First-principles data

α-Al2O3, C–Zr defect pair (C_O–Zr_Al), charge 0, spin 1/2, about C1 symmetry, nucleus: Al with 6 O at 1.85 to 1.98 Å, 4.56 Å from the atom with the most spin by HSE06 (remark: the isotropic part lacks core polarization) -> ²⁷Al isotropic hyperfine coupling constant 6.76 MHz, axial part b of the aluminum-27 hyperfine interaction (A∥ = A_iso + 2b) 0.83 MHz
wurtzite AlN, Hg dopant on an Al site (Hg_Al), charge +1, spin 1, about Cs symmetry, nucleus: Al with 4 N at 1.88 to 1.90 Å, 1.9 Å from the atom with the most spin by DD-PBE0 on HSE06 geometries (remark: the isotropic part lacks core polarization) -> ²⁷Al isotropic hyperfine coupling constant -9.36 MHz, axial part b of the aluminum-27 hyperfine interaction (A∥ = A_iso + 2b) 0.42 MHz